DFT results

DFT (PBEsol) predicts that CoPtSi in F-43m (remark: without LO-TO splitting) has a highest zone-center phonon frequency of 391 cm⁻¹.

DFT (PBEsol) predicts that tetragonal AgAl<sub>2</sub>Cu in I-4m2 has a lowest optical phonon at the zone centre (negative if imaginary) of 114.1 cm⁻¹, a resistivity from phonons at 300 K (in the basal plane) of 8.149 μΩ cm, a resistivity from phonons at 300 K (along c) of 10.36 μΩ cm, an electron-phonon coupling constant λ of 0.442 and an electrons' mean free path at 300 K of 9.977 nm.

DFT (PBEsol) gives LaAl2B2 in P-3m1 (on the lattice of LaAl2C2) a resistivity times mean free path, ρλ (along c) of 13.63 10⁻¹⁶ Ω m².

hybrid DFT (HSE06) gives monoclinic As<sub>2</sub>Mo in C2/m (+6.75% [001]/[010] shear strain) a density of states within about 0.2 eV of the Fermi level of 0.137 states/eV per atom, an energy relative to the unstrained cell of 15.83 meV/atom and a shear stress of 4.391 GPa.

r²SCAN-L gives cubic Cu<sub>4</sub>InNb in F-43m (remark: doubtful: a missing or small moment may come from starting with too little spin, or none) a density of states within about 0.2 eV of the Fermi level of 1.210 states/eV per atom and a largest spin moment on one atom of 0.000 μB.

DFT (PBEsol) gives tetragonal CuMg<sub>2</sub>Pd in P4/mmm a formation energy of -0.4 eV per atom.

DD-r²SCANH gives monoclinic Br<sub>4</sub>CsInTl<sub>2</sub> in P2/m (at the lattice parameters of RbTl<sub>2</sub>InBr<sub>4</sub>) a calculated smallest direct gap of 3.514 eV.

DFT (PBEsol) predicts that monoclinic MgSSeTeZn<sub>2</sub> in Cm has a bulk modulus of 56 GPa.

MACE-MPA-0 (machine-learned potential) predicts that trigonal InNi<sub>2</sub>PdSb in P3m1 has an elastic constant C44 of 44.88 GPa, a Poisson's ratio (Hill average) of 0.335, a longitudinal speed of sound in a polycrystal of 4.265 km/s, a transverse speed of sound in a polycrystal of 2.124 km/s and an elastic Debye temperature of 276.9 K.

hybrid DFT (HSE06) predicts that monoclinic AlInSTe in Pm ((001) in-plane biaxial strain of +0.5%) has a calculated smallest direct gap of 1.948 eV.

AM05 gives Cr2MoRu in R-3m a calculated band gap of 0.0 eV.

LDA+U gives tetragonal CoDySi<sub>3</sub> in I4mm a calculated band gap of 0.0 eV.

PBEsol+D3(BJ) gives rhombohedral Al<sub>2</sub>CaS<sub>4</sub> in R-3m (+1.5% [1-100]/[0001] shear strain) (remark: without LO-TO splitting) a highest zone-center phonon frequency of 596 cm⁻¹.

PET-OMAD-S+D3(BJ) (machine-learned potential) gives tetragonal Cl<sub>2</sub>Cs<sub>2</sub>I<sub>2</sub>Sn in I4/mmm a lowest optical phonon at the zone centre (negative if imaginary) of 25.90 cm⁻¹.

PET-OMat-S (machine-learned potential) gives rhombohedral AlGaN<sub>2</sub> in R-3m (+2.4% axial strain in the [11-20] direction) an energy relative to the unstrained cell of 6.083 meV/atom and a uniaxial stress, positive in tension of 8.686 GPa.

r²SCAN+D3(BJ) gives trigonal Se<sub>4</sub>Sn<sub>2</sub>Te<sub>2</sub>Zr in P3m1 (remark: without LO-TO splitting) a highest zone-center phonon frequency of 247 cm⁻¹.